DFT results

Crystal, Case, Method, Remark, "Zn 1s binding energy shift in the initial-state approximation, relative to the Zn mean in the pristine film [eV]", Initial-state Zn 1s core-level binding energy shift relative to the same atom in the defect-free structure [eV]
amorphous InGaZnO4 of low density (5.24 g/cm³), "Zn atom (bonded to 4 O; 2.45 Å from the defect) at interstitial H (charge -1; as a hydroxyl; nearest metals Ga at 2.4 Å, Zn at 2.5 Å, Zn at 2.5 Å, In at 2.6 Å and In at 3.1 Å)", DFT (r2SCAN), "not checked against measurements; a learned potential made the glass; metals trap two of the electrons, and in HSE06 such forms are almost never as stable as charge +1; includes a lasting rearrangement of the glass; without the cell's charged background, about 0.2 eV higher per unit of positive charge; with the core hole its sign may differ", -0.22, -0.39